Within DFT (r2SCAN), Ba4HfO6 [R-3c] is found to have a hole mass (in the ab plane) of 3.1 m_e and a hole mass (along c) of 0.77 m_e.

Within DFT (r2SCAN), EuIr4B4 [P42/n] is found to have an energy of formation of -0.58 eV/atom.

La2YScSe6 [P21/c] was studied in r²SCAN+rVV10, where its field gradient Vzz (Sc) equals 1.40 ×10²¹ V/m², its field gradient's asymmetry (Sc) equals 0.43, its quadrupole coupling size (Sc) equals 7.44 MHz and its highest NQR line (Sc) equals 1.56 MHz.

Ca3Mg4Sn4 [Immm] was studied in DFT (r2SCAN), where its interband ε2 (3 eV) equals 20 and its interband ε2 (5 eV) equals 5.1.

C13H8O3S [C2/c] was studied in r²SCAN+rVV10, where its energy above hull equals 260 meV/atom, its cohesive energy equals 5.37 eV/atom and its density equals 1.68 g/cm³.

KBa2MnCl8 [P-1] was studied in r²SCAN+U+rVV10, where its hole mass (at 16° from [1−10]) equals 2.0 m_e, its hole mass (at 7° from the normal to the ab plane) equals 4.3 m_e and its hole mass (at 23° from a) equals 6.1 m_e.

B20 TcSi was studied in DFT (r2SCAN), where its interband ε2 (3 eV) equals 14 and its interband ε2 (5 eV) equals 9.9.

Within r²SCAN+U+rVV10, K4MnCl6 [Im-3m] is found to have a mean Bader charge (K) of 0.86 e, a mean Bader charge (Mn) of 1.43 e and a mean Bader charge (Cl) of -0.81 e.

IrP3O9 [Cc] was studied in DFT (r2SCAN), where its electron mass (normal to the bc plane) equals 3.8 m_e, its electron mass (along b) equals 5.3 m_e and its electron mass (along c) equals 11 m_e.

CaRuRhC2 [I-4m2] was studied in DFT (r2SCAN), where its elastic constant (C11) equals 294 GPa, its elastic constant (C12) equals 163 GPa, its elastic constant (C13) equals 46.3 GPa, its elastic constant (C33) equals 150 GPa, its elastic constant (C44) equals 6.9 GPa and its elastic constant (C66) equals 185 GPa.

Within DFT (r2SCAN), LaCeOs2P2O2 [P4mm] is found to have a mean Bader charge (La) of 2.00 e, a mean Bader charge (Ce) of 2.07 e, a mean Bader charge (Os) of -0.27 e, a mean Bader charge (P) of -0.44 e and a mean Bader charge (O) of -1.32 e.

Within r²SCAN + spin-orbit coupling, C9H24Al2N2 [P2/c] is found to have a valence spin splitting of 0.00 meV, a valence spin splitting coefficient α of 0.00 eV Å, a conduction spin splitting of 0.00 meV and a conduction spin splitting coefficient α of 0.00 eV Å.